Compound & Symmetry & Case & Functional & Remark & Result \\
\hline
tetragonal C1 Cr1 Fe2 Sn1 & P4/mmm, tetragonal & neutral iron-on-chromium antisite, supercell of 30 atoms & HISS & - & average DOS within approximately ±0.4 eV of the Fermi level 0.306 states/eV per atom; spin polarization near the Fermi level -12.42 %; total spin moment per cell 48.34 μB; largest on-site spin moment 3.012 μB \\
hexagonal C2 Mn1 Y1 & P6₃/mmc, hexagonal & carbon-site germanium, 1 in every 16 substituted & r2SCAN & - & average DOS within approximately ±0.4 eV of the Fermi level 0.352 states/eV per atom; spin polarization near the Fermi level 14.50 %; total spin moment per cell 19.74 μB; largest on-site spin moment 2.955 μB \\
Sr2MoAlO6 & Fm-3m & neutral Al vacancy, 40-atom cell & TM & - & average DOS within approximately ±0.4 eV of the Fermi level 0.164 states/eV per atom; spin polarization near the Fermi level 29.85 %; total spin moment per cell 0.801 μB; largest on-site spin moment 0.280 μB \\
Nb5V3C3N5 & P3m1 & O substituting for C (next to 6 V), 11.1% O & HSE06 & - & average DOS within approximately ±0.4 eV of the Fermi level 0.330 states/eV per atom \\
Zr3CrSe6 & R-3 & W substituting for Zr (site 2 of 2), 1 in 9 & r2SCAN & - & average DOS within approximately ±0.4 eV of the Fermi level 0.380 states/eV per atom; spin polarization near the Fermi level 25.32 %; total spin moment per cell 10.55 μB; largest on-site spin moment 3.726 μB \\
trigonal In1 Sb4 Te7 & P-3m1, trigonal & neutral interstitial boron atom, supercell of 36 atoms & r2SCAN+D3(BJ) & - & average DOS within approximately ±0.4 eV of the Fermi level 0.224 states/eV per atom \\
As1 Mn1 Se4 & - & manganese-site titanium in a sheet, Ti doping level: 25% & r2SCAN & - & average DOS within approximately ±0.4 eV of the Fermi level 0.288 states/eV per atom; spin polarization near the Fermi level 0.85 %; total spin moment per cell 7.01 μB; largest on-site spin moment 3.137 μB \\
Zr2Ge & P31m & neutral Ge vacancy (site 1 of 2), 27-atom cell & PBEsol & - & average DOS within approximately ±0.4 eV of the Fermi level 0.874 states/eV per atom \\
cubic Al16 Ni7 Ti6 & Fm-3m, cubic & - & mBEEF & - & average DOS within approximately ±0.4 eV of the Fermi level 0.380 states/eV per atom \\
monoclinic Ag2 Hf1 P2 & C2/m, monoclinic & - & vdW-DF3-opt2 & doubtful: the average over energy may be far from the value at the Fermi level itself, and can even change the other way & average DOS within approximately ±0.4 eV of the Fermi level 0.164 states/eV per atom \\
Ta3WTi2C6 & P-1 & neutral C vacancy (next to 3 Ta and 3 Ti), 24-atom cell & N12 & - & average DOS within approximately ±0.4 eV of the Fermi level 0.350 states/eV per atom \\
MgY3C & Pm-3m & neutral C vacancy, 40-atom cell & LDA & - & average DOS within approximately ±0.4 eV of the Fermi level 1.069 states/eV per atom \\
NiCu7Zn4 & P-1 & neutral Cu vacancy (next to 6 Cu and 6 Zn), 24-atom cell & AM05 & - & average DOS within approximately ±0.4 eV of the Fermi level 0.341 states/eV per atom \\
hexagonal Al1 In3 Mn6 Sn2 Zr1 & P-6m2, hexagonal & - & BEEF-vdW & - & average DOS within approximately ±0.4 eV of the Fermi level 0.990 states/eV per atom; spin polarization near the Fermi level -34.53 %; largest on-site spin moment 2.881 μB \\
hexagonal Mo1 S4 Ta1 & P-6m2, hexagonal & sulfur-site phosphorus (next to 3 Mo), 1 in every 16 substituted & LDA & - & average DOS within approximately ±0.4 eV of the Fermi level 0.472 states/eV per atom \\
hexagonal Al3 Ta4 & P6/mmm, hexagonal & - & optB86b-vdW & - & average DOS within approximately ±0.4 eV of the Fermi level 0.757 states/eV per atom \\